Simulation summary

DFT (r2SCAN) gives MoBeB (Cmcm, no. 63) a crystal density of 6.31 g/cm^3, an energy relative to competing phases of 185 meV atom⁻¹, a cohesive energy of 5.43 eV per atom and a DOS at E_F of 0.42 per eV per atom.
DFT (r2SCAN) gives Mn3Pd3Si2As (P-62m) a crystal density of 7.62 g/cm^3, an energy relative to competing phases of 83 meV atom⁻¹, a cohesive energy of 4.25 eV per atom and a DOS at E_F of 0.31 per eV per atom.
In experiments on KMgF3 (Pm-3m), the density is 3.15 g/cm³ (perovskite, single crystal, 293 K, bulk density). DFT (r2SCAN) gives perovskite KMgF3 a crystal density of 3.17 g/cm^3, an energy relative to competing phases of -24 meV atom⁻¹ and a cohesive energy of 4.62 eV per atom.
Measurements on Nb2O5 (phase not stated) find a density of 4.47 g/cm³ and a cohesive energy of 6.85 eV per atom (atomization enthalpy at 298 K, from measured heats, thermochemical cycle). DFT (r2SCAN) predicts that Nb2O5 (Cm, no. 8) (no spin) has a crystal density of 4.29 g/cm^3 and a cohesive energy of 6.72 eV per atom.
DFT (PBEsol) predicts that KYNi3As3O (P4/nmm) has a crystal density of 5.81 g/cm^3 and a DOS at E_F of 0.51 per eV per atom.
DFT (PBEsol) predicts that KBeSb (P63/mmc) has a crystal density of 3.49 g/cm^3.
DFT (r2SCAN) gives Li2NiRu3Si2 (R3m) a crystal density of 7.74 g/cm^3, a cohesive energy of 4.91 eV per atom and a DOS at E_F of 0.784 per eV per atom.
In the lab, PbI2 (P-3m1) shows a density of 6.16 g/cm³ (specific gravity) and a cohesive energy of 2.02 eV per atom (heats of formation). r2SCAN+rVV10 gives 6H-PbI2 a crystal density of 6.02 g/cm^3, an energy relative to competing phases of -732 meV atom⁻¹ and a cohesive energy of 2.74 eV per atom.
DFT (r2SCAN) predicts that Hf6TlBi (Fm-3m) has a crystal density of 13.99 g/cm^3, a cohesive energy of 5.34 eV per atom and a DOS at E_F of 0.763 per eV per atom.
DFT (r2SCAN) gives LaRuBH (P4/nmm, no. 129) a crystal density of 6.65 g/cm^3, an energy relative to competing phases of 51 meV atom⁻¹, a cohesive energy of 5.28 eV per atom and a DOS at E_F of 0.42 per eV per atom.
BEEF-vdW predicts that CsLa2Te3 (R3m, no. 160) has a crystal density of 5.32 g/cm^3 and a DOS at E_F of 0.48 per eV per atom.
rev-vdW-DF2 gives MgSbI2 (P-3m1, no. 164) a crystal density of 4.74 g/cm^3.
DFT (r2SCAN) predicts that CaAl (Cmcm) has a crystal density of 2.03 g/cm^3, an energy relative to competing phases of 32 meV atom⁻¹, a cohesive energy of 3.10 eV per atom and a DOS at E_F of 0.44 per eV per atom.
DFT (r2SCAN) predicts that BaSrPd2H4 (P4/mmm, no. 123) has a crystal density of 6.33 g/cm^3, an energy relative to competing phases of 39 meV atom⁻¹, a cohesive energy of 3.24 eV per atom and a DOS at E_F of 0.21 per eV per atom.
DFT (r2SCAN) predicts that Pb2ZnWO6 (R3, no. 146) has a crystal density of 9.69 g/cm^3, an energy relative to competing phases of 43 meV atom⁻¹ and a cohesive energy of 5.00 eV per atom.
DFT (r2SCAN) predicts that LiMgCl3 (R3c, no. 161) has a crystal density of 2.30 g/cm^3 and a cohesive energy of 3.54 eV per atom.